Calculated properties

BaSrGe (barium strontium germanide) [F-43m] was studied in PET-MAD-S 1.6+D3(BJ) (machine-learned potential), where its lowest zone-center optical phonon frequency (negative if imaginary) equals 102.9 cm-1.